DFT results

We ran EAM (force field) on CoNi3 [P4/mmm] and found that its c11 is 115.2 GPa, its c12 is 165.6 GPa, its c13 is 129.8 GPa, its c33 is 229.1 GPa and its c44 is 98.85 GPa.

We ran PET-OMat-S (machine-learned potential) on ZrHf3N4 [Cmmm] and found that its mean atomic volume is 12 A^3/atom.

When HgMnTe2 [P-4m2] (-1.5% biaxial strain in the (001) plane) is calculated with DFT-LDA, the calculated band gap is 0.6 eV.

When LiMg6MnO8 [P4/mmm] (-1% biaxial strain in the (100) plane) is calculated with PET-OMat-S (machine-learned potential), the strain energy per atom is 1.651 meV/atom and the direction-averaged in-plane stress σip (positive for tension) is -2.887 GPa.

When KYCrO3 [Imm2] is calculated with DFT (PBEsol) (remark: not the ground state), the mass per unit volume is 4.797 g/cm^3, the ⟨dNN⟩ is 2.066 Å, the lattice parameter a is 3.392 Å, the unit-cell edge length b is 3.813 Å, the cell parameter along the c axis is 12.21 Å and the average distance from the Cr site to its 4 nearest neighbors is 1.948 Å.

Measurements on BaF2 (Fm-3m) find a bulk modulus of 57 GPa (cubic, 293 K, polycrystal average from single-crystal data). We ran DFT (PBE) on cubic BaF2 [Fm-3m] and found that its bulk elastic modulus is 54 GPa.

When LiCuH2 [P6_3/mmc] is calculated with MACE-MPA-0 (machine-learned potential), the E_form is 0.0 eV per atom.

When a sheet of Sn3Se5S (-1% biaxial strain in its plane) is calculated with HSE06 hybrid DFT (remark: doubtful: the step to a band edge, which was taken from another method's bands, may not hold here), the E_vac − E_CBM is 5.1 eV.